Relaxed structures from a DFT study of interstitial Li at the B core of the 30° Shockley partial in BAs (F-43m)

They can include metastable forms and reference structures, such as a clean host or a free molecule. Learned potentials proposed many of the starting structures, and made any amorphous part.

The defect in the perfect supercell (As288B288Li), relaxed in r2SCAN:
577
Lattice="17.5808 -16.5754 0 17.5808 16.5754 0 0 0 13.5337" pbc="T T T"
As 17.579 -14.504 0.001
B 19.533 -13.813 0.002
As 13.673 -11.741 0.001
As 19.527 -11.741 0.003
B 15.626 -11.05 0.001
B 21.48 -11.048 0.007
As 9.767 -8.979 0
As 15.625 -8.978 0.001
As 21.475 -8.975 0.005
B 11.72 -8.289 0.001
B 17.578 -8.287 0.001
B 23.425 -8.276 0.018
As 11.721 -6.217 0.001
As 17.578 -6.215 0.001
As 23.434 -6.205 0.003
B 7.814 -5.527 0
B 13.673 -5.527 0.001
B 19.531 -5.523 0.001
B 25.389 -5.518 0.005
As 7.814 -3.456 0.001
As 13.674 -3.455 0.001
As 19.532 -3.451 0
As 25.393 -3.446 0
As 31.257 -3.449 0
B 3.908 -2.765 0.001
B 9.768 -2.767 0.001
B 15.627 -2.763 0
B 21.485 -2.76 0
B 27.348 -2.76 0
As 3.905 -0.694 0.001
As 9.769 -0.696 0.002
As 15.628 -0.692 0
As 21.487 -0.688 -0.001
As 27.348 -0.688 0
As 33.209 -0.689 0
B 0.001 0 0.001
B 5.859 -0.007 0.002
B 11.723 -0.008 0.002
B 17.581 0 0
B 23.44 0.002 -0.001
B 29.302 0.001 0
As 5.853 2.063 0.004
As 11.727 2.062 0.005
As 17.583 2.072 -0.001
As 23.441 2.073 -0.001
As 29.301 2.073 0
B 7.812 2.738 0.005
B 13.678 2.76 0
B 19.535 2.763 -0.001
B 25.395 2.763 -0.001
B 31.254 2.763 0
As 7.79 4.801 0.042
As 13.686 4.832 0.004
As 19.537 4.835 -0.001
As 25.395 4.835 0
B 9.789 5.51 0.037
B 15.636 5.526 0
B 21.489 5.525 -0.001
B 27.348 5.525 0
As 9.791 7.631 0.04
As 15.633 7.598 0
As 21.489 7.597 -0.001
B 11.744 8.299 0.002
B 17.585 8.289 -0.001
B 23.442 8.287 0
As 11.727 10.37 0.001
As 17.583 10.36 -0.001
As 23.442 10.358 0
B 19.537 11.05 0
B 13.68 11.055 -0.001
As 19.535 13.121 0
B 15.63 13.814 0
B 16.603 -13.813 1.693
As 16.601 -11.741 1.693
As 22.453 -11.743 1.698
B 12.697 -11.051 1.692
B 18.553 -11.049 1.694
As 12.697 -8.979 1.692
As 18.552 -8.977 1.694
As 24.412 -8.974 1.697
B 8.791 -8.289 1.692
B 14.649 -8.288 1.693
B 20.504 -8.285 1.696
B 26.362 -8.276 1.711
As 8.791 -6.217 1.692
As 14.65 -6.216 1.693
As 20.506 -6.213 1.693
As 26.369 -6.205 1.696
B 10.744 -5.527 1.692
B 16.602 -5.525 1.693
B 22.459 -5.519 1.695
B 28.326 -5.521 1.693
As 4.884 -3.455 1.692
As 10.745 -3.456 1.693
As 16.603 -3.453 1.692
As 22.462 -3.448 1.692
As 28.325 -3.449 1.692
B 6.838 -2.766 1.693
B 12.698 -2.766 1.693
B 18.556 -2.762 1.692
B 24.415 -2.759 1.692
B 30.279 -2.761 1.691
As 0.976 -0.691 1.693
As 6.837 -0.695 1.694
As 12.7 -0.695 1.694
As 18.558 -0.69 1.691
As 24.417 -0.687 1.691
As 30.278 -0.689 1.692
B 2.93 -0.001 1.693
B 8.791 -0.008 1.694
B 14.652 -0.002 1.692
B 20.51 0.001 1.691
B 26.371 0.002 1.691
B 32.232 0.001 1.692
As 2.927 2.07 1.694
As 8.793 2.062 1.699
As 14.654 2.07 1.692
As 20.512 2.073 1.691
As 26.371 2.073 1.691
As 32.231 2.072 1.692
B 4.881 2.76 1.695
B 10.746 2.754 1.694
B 16.607 2.762 1.691
B 22.465 2.763 1.691
B 28.325 2.763 1.692
As 10.758 4.825 1.713
As 16.609 4.834 1.692
As 22.465 4.835 1.691
As 28.324 4.834 1.692
B 6.822 5.53 1.712
B 12.707 5.527 1.693
B 18.561 5.526 1.691
B 24.419 5.525 1.691
As 12.707 7.599 1.697
As 18.561 7.597 1.691
As 24.419 7.596 1.692
B 14.659 8.29 1.692
B 20.513 8.288 1.691
As 14.655 10.362 1.692
As 20.513 10.359 1.691
B 22.466 11.049 1.692
B 16.608 11.051 1.691
As 16.606 13.123 1.692
B 18.559 13.813 1.692
As 17.579 -14.504 3.385
B 19.532 -13.813 3.385
As 13.673 -11.741 3.384
As 19.529 -11.741 3.386
B 15.625 -11.05 3.385
B 21.48 -11.048 3.388
As 9.767 -8.979 3.384
As 15.625 -8.978 3.385
As 21.482 -8.976 3.386
B 11.72 -8.289 3.384
B 17.577 -8.287 3.385
B 23.435 -8.283 3.387
As 11.721 -6.217 3.384
As 17.578 -6.215 3.384
As 23.438 -6.211 3.385
B 7.815 -5.527 3.384
B 13.673 -5.527 3.384
B 19.531 -5.523 3.385
B 25.39 -5.519 3.386
As 7.814 -3.456 3.384
As 13.674 -3.455 3.384
As 19.532 -3.451 3.384
As 31.256 -3.451 3.383
As 25.393 -3.448 3.384
B 3.908 -2.764 3.384
B 9.768 -2.766 3.385
B 15.627 -2.763 3.384
B 21.485 -2.76 3.384
B 27.347 -2.76 3.383
As 3.907 -0.692 3.385
As 9.769 -0.696 3.386
As 15.629 -0.692 3.384
As 21.487 -0.688 3.383
As 27.348 -0.688 3.383
As 33.208 -0.69 3.384
B 0 0 3.384
B 5.86 -0.002 3.385
B 11.722 -0.004 3.385
B 17.581 0 3.383
B 23.44 0.002 3.383
B 29.301 0.001 3.383
As 5.859 2.069 3.386
As 11.724 2.067 3.386
As 17.583 2.072 3.383
As 23.441 2.074 3.383
As 29.301 2.073 3.383
B 7.812 2.76 3.386
B 13.677 2.761 3.383
B 19.535 2.763 3.383
B 25.394 2.763 3.383
B 31.254 2.763 3.384
As 7.812 4.832 3.391
As 13.68 4.833 3.385
As 19.537 4.835 3.383
As 25.395 4.835 3.383
B 9.764 5.527 3.389
B 15.632 5.526 3.383
B 21.489 5.525 3.383
B 27.348 5.525 3.383
As 9.769 7.6 3.39
As 15.633 7.598 3.384
As 21.49 7.597 3.383
B 11.723 8.291 3.384
B 17.585 8.289 3.383
B 23.442 8.287 3.383
As 11.723 10.363 3.384
As 17.584 10.36 3.383
As 23.442 10.358 3.384
B 13.676 11.052 3.383
B 19.537 11.05 3.383
As 19.535 13.122 3.384
B 15.629 13.813 3.383
B 16.603 -13.813 5.076
As 16.601 -11.741 5.076
As 22.46 -11.741 5.076
B 12.696 -11.051 5.076
B 18.553 -11.049 5.077
As 12.696 -8.979 5.076
As 18.554 -8.977 5.076
As 24.415 -8.976 5.075
B 8.791 -8.289 5.075
B 14.649 -8.288 5.076
B 20.506 -8.285 5.076
B 26.368 -8.283 5.074
As 8.791 -6.218 5.076
As 14.65 -6.217 5.076
As 20.507 -6.213 5.075
As 26.371 -6.211 5.074
B 10.744 -5.528 5.076
B 16.602 -5.525 5.076
B 22.46 -5.522 5.075
B 28.325 -5.522 5.074
As 4.884 -3.454 5.076
As 10.745 -3.456 5.076
As 16.603 -3.453 5.075
As 28.325 -3.45 5.074
As 22.462 -3.45 5.075
B 6.838 -2.765 5.076
B 12.698 -2.765 5.076
B 18.556 -2.761 5.075
B 24.415 -2.758 5.074
B 30.279 -2.761 5.074
As 0.977 -0.691 5.076
As 6.837 -0.693 5.076
As 12.699 -0.694 5.076
As 18.558 -0.69 5.075
As 24.417 -0.687 5.074
As 30.278 -0.689 5.075
B 2.93 -0.001 5.076
B 8.791 -0.004 5.076
B 14.652 -0.001 5.075
B 20.51 0.002 5.074
B 26.371 0.001 5.074
B 32.232 0 5.075
As 2.928 2.071 5.076
As 8.791 2.068 5.076
As 14.654 2.07 5.075
As 20.512 2.073 5.074
As 26.371 2.073 5.075
As 32.231 2.072 5.076
B 4.881 2.762 5.076
B 10.744 2.76 5.076
B 16.606 2.763 5.074
B 22.465 2.763 5.074
B 28.325 2.763 5.075
As 10.747 4.833 5.075
As 16.608 4.834 5.074
As 22.466 4.835 5.074
As 28.324 4.834 5.075
B 6.832 5.527 5.076
B 12.7 5.526 5.074
B 18.561 5.526 5.074
B 24.419 5.525 5.075
As 12.701 7.598 5.074
As 18.561 7.597 5.074
As 24.419 7.597 5.075
B 14.655 8.289 5.074
B 20.514 8.288 5.074
As 14.653 10.361 5.074
As 20.513 10.359 5.075
B 22.466 11.049 5.075
B 16.607 11.051 5.074
As 16.605 13.123 5.075
B 18.559 13.813 5.075
As 17.579 -14.504 6.768
B 19.533 -13.813 6.768
As 13.673 -11.741 6.767
As 19.529 -11.741 6.767
B 15.625 -11.05 6.768
B 21.481 -11.048 6.765
As 9.767 -8.979 6.767
As 15.625 -8.978 6.768
As 21.483 -8.976 6.766
B 11.72 -8.289 6.768
B 17.577 -8.287 6.767
B 23.435 -8.283 6.764
As 11.721 -6.217 6.768
As 17.578 -6.215 6.767
As 23.438 -6.211 6.765
B 7.815 -5.527 6.767
B 13.673 -5.527 6.768
B 19.531 -5.523 6.767
B 25.391 -5.519 6.763
As 7.814 -3.456 6.767
As 13.675 -3.455 6.767
As 19.532 -3.451 6.766
As 31.256 -3.451 6.766
As 25.393 -3.448 6.765
B 3.908 -2.764 6.767
B 9.768 -2.767 6.767
B 15.627 -2.763 6.767
B 21.485 -2.76 6.766
B 27.347 -2.76 6.765
As 3.907 -0.692 6.767
As 9.769 -0.696 6.766
As 15.629 -0.692 6.767
As 21.487 -0.688 6.766
As 27.348 -0.688 6.766
As 33.208 -0.69 6.767
B 0 0 6.767
B 5.86 -0.002 6.768
B 11.722 -0.004 6.767
B 17.581 0 6.766
B 23.44 0.002 6.766
B 29.301 0.001 6.766
As 5.859 2.069 6.767
As 11.724 2.067 6.765
As 17.583 2.072 6.766
As 23.441 2.073 6.766
As 29.301 2.073 6.767
B 7.812 2.76 6.766
B 13.677 2.761 6.766
B 19.536 2.763 6.766
B 25.395 2.763 6.766
B 31.254 2.763 6.767
As 7.813 4.832 6.76
As 13.68 4.833 6.763
As 19.537 4.835 6.766
As 25.395 4.835 6.766
B 9.765 5.528 6.762
B 15.632 5.526 6.765
B 21.49 5.525 6.766
B 27.348 5.525 6.767
As 9.77 7.6 6.759
As 15.633 7.598 6.764
As 21.49 7.597 6.766
B 11.723 8.291 6.764
B 17.585 8.289 6.765
B 23.443 8.287 6.767
As 11.723 10.363 6.764
As 17.584 10.36 6.766
As 23.442 10.358 6.767
B 13.677 11.052 6.765
B 19.537 11.05 6.766
As 19.535 13.122 6.767
B 15.629 13.814 6.766
B 26.363 -8.275 8.438
As 10.759 4.825 8.438
B 6.824 5.531 8.44
B 16.603 -13.813 8.459
As 16.601 -11.741 8.459
As 22.455 -11.742 8.455
B 12.697 -11.051 8.459
B 18.554 -11.049 8.458
As 12.697 -8.979 8.459
As 18.552 -8.977 8.459
As 24.413 -8.974 8.453
B 8.791 -8.289 8.459
B 14.649 -8.288 8.459
B 20.504 -8.284 8.456
As 8.791 -6.217 8.459
As 14.65 -6.216 8.459
As 20.507 -6.212 8.458
As 26.37 -6.204 8.453
B 10.744 -5.527 8.459
B 16.602 -5.525 8.459
B 22.459 -5.519 8.455
B 28.326 -5.521 8.455
As 4.884 -3.455 8.459
As 10.745 -3.456 8.459
As 16.604 -3.453 8.459
As 22.462 -3.448 8.457
As 28.325 -3.449 8.457
B 6.838 -2.766 8.459
B 12.698 -2.766 8.459
B 18.556 -2.762 8.459
B 24.416 -2.759 8.456
B 30.279 -2.761 8.457
As 0.977 -0.691 8.459
As 6.837 -0.695 8.459
As 12.7 -0.695 8.458
As 18.558 -0.69 8.458
As 24.417 -0.687 8.457
As 30.278 -0.689 8.458
B 2.93 -0.001 8.459
B 8.791 -0.008 8.458
B 14.652 -0.002 8.459
B 20.511 0.001 8.458
B 26.371 0.001 8.458
B 32.232 0.001 8.458
As 2.928 2.071 8.459
As 8.793 2.062 8.453
As 14.654 2.07 8.457
As 20.512 2.073 8.458
As 26.371 2.073 8.458
As 32.231 2.072 8.459
B 4.882 2.761 8.458
B 10.746 2.754 8.458
B 16.607 2.762 8.458
B 22.465 2.763 8.458
B 28.325 2.763 8.458
As 16.61 4.834 8.456
As 22.466 4.835 8.458
As 28.324 4.834 8.459
B 12.707 5.527 8.456
B 18.561 5.526 8.457
B 24.419 5.525 8.458
As 12.708 7.599 8.451
As 18.561 7.597 8.457
As 24.419 7.596 8.458
B 14.659 8.29 8.456
B 20.514 8.288 8.458
As 14.655 10.362 8.456
As 20.513 10.359 8.458
B 22.466 11.049 8.459
B 16.608 11.052 8.457
As 16.606 13.123 8.458
B 18.559 13.813 8.458
B 21.48 -11.048 10.146
As 21.476 -8.975 10.148
B 23.425 -8.276 10.134
As 23.435 -6.204 10.147
B 25.39 -5.518 10.144
As 25.393 -3.446 10.148
As 31.257 -3.449 10.149
B 21.485 -2.76 10.15
B 27.348 -2.76 10.149
As 21.487 -0.688 10.15
As 27.348 -0.688 10.149
B 11.723 -0.008 10.15
B 17.581 0 10.15
B 23.44 0.002 10.149
B 29.302 0.001 10.15
As 5.854 2.063 10.15
As 11.727 2.062 10.146
As 17.583 2.072 10.149
As 23.441 2.073 10.15
B 7.812 2.737 10.148
B 13.679 2.76 10.15
B 19.536 2.763 10.149
B 25.395 2.763 10.15
As 7.79 4.801 10.111
As 13.686 4.832 10.145
As 19.537 4.835 10.149
B 9.79 5.511 10.113
B 15.636 5.526 10.148
B 21.49 5.525 10.149
As 9.792 7.632 10.109
As 15.633 7.598 10.148
As 21.49 7.597 10.15
B 11.744 8.299 10.146
B 17.585 8.289 10.149
As 11.727 10.37 10.147
As 17.584 10.36 10.149
B 19.537 11.05 10.15
B 13.681 11.055 10.148
B 15.63 13.814 10.15
As 17.579 -14.504 10.151
B 19.533 -13.813 10.151
As 13.673 -11.741 10.151
As 19.527 -11.741 10.15
B 15.626 -11.05 10.151
As 9.767 -8.979 10.151
As 15.625 -8.978 10.151
B 11.72 -8.289 10.151
B 17.578 -8.287 10.151
As 11.721 -6.217 10.151
As 17.578 -6.215 10.151
B 7.815 -5.527 10.151
B 13.674 -5.526 10.151
B 19.531 -5.523 10.15
As 7.814 -3.456 10.151
As 13.674 -3.455 10.151
As 19.532 -3.451 10.15
B 3.907 -2.765 10.15
B 9.768 -2.767 10.151
B 15.627 -2.763 10.151
As 3.905 -0.694 10.151
As 9.769 -0.696 10.15
As 15.629 -0.692 10.15
As 33.209 -0.689 10.15
B 0.001 0 10.151
B 5.859 -0.007 10.151
As 29.301 2.073 10.15
B 31.255 2.763 10.151
As 25.395 4.835 10.15
B 27.348 5.525 10.15
B 23.442 8.287 10.15
As 23.442 10.358 10.15
As 19.535 13.121 10.15
B 16.604 -13.812 11.843
As 16.601 -11.741 11.843
As 22.438 -11.749 11.844
B 12.697 -11.051 11.842
B 18.554 -11.049 11.843
As 12.697 -8.979 11.843
As 18.553 -8.977 11.843
As 24.369 -8.943 11.843
B 8.791 -8.289 11.842
B 14.649 -8.288 11.843
B 20.505 -8.284 11.843
B 26.371 -8.241 11.841
As 8.791 -6.217 11.842
As 14.65 -6.216 11.843
As 20.506 -6.212 11.842
As 26.371 -6.187 11.842
B 10.744 -5.527 11.843
B 16.602 -5.525 11.843
B 22.459 -5.521 11.842
B 28.332 -5.519 11.841
As 4.884 -3.455 11.842
As 10.745 -3.456 11.843
As 16.604 -3.453 11.842
As 22.462 -3.449 11.842
As 28.327 -3.446 11.841
B 6.838 -2.766 11.843
B 12.698 -2.766 11.843
B 18.556 -2.762 11.842
B 24.416 -2.76 11.841
B 30.281 -2.76 11.841
As 0.976 -0.692 11.842
As 6.836 -0.695 11.843
As 12.7 -0.695 11.843
As 18.558 -0.69 11.842
As 24.417 -0.688 11.841
As 30.279 -0.688 11.842
B 2.93 -0.003 11.843
B 8.791 -0.008 11.843
B 14.652 -0.002 11.842
B 20.51 0.001 11.841
B 26.371 0.001 11.841
B 32.233 0.001 11.842
As 2.925 2.068 11.843
As 8.791 2.063 11.843
As 14.655 2.07 11.842
As 20.512 2.073 11.841
As 26.371 2.073 11.842
As 32.231 2.073 11.842
B 10.749 2.737 11.843
B 4.881 2.754 11.844
B 16.607 2.762 11.841
B 22.465 2.763 11.841
B 28.325 2.763 11.842
As 10.793 4.801 11.842
As 16.609 4.834 11.841
As 22.466 4.835 11.841
As 28.324 4.834 11.842
B 6.793 5.511 11.844
B 12.723 5.53 11.841
B 18.561 5.526 11.841
B 24.419 5.525 11.842
Li 8.79 6.216 11.84
As 12.707 7.6 11.841
As 18.561 7.597 11.841
As 24.419 7.596 11.842
B 14.659 8.29 11.841
B 20.514 8.288 11.841
As 14.655 10.363 11.841
As 20.513 10.359 11.842
B 22.466 11.049 11.842
B 16.608 11.051 11.841
As 16.606 13.123 11.842
B 18.559 13.812 11.842
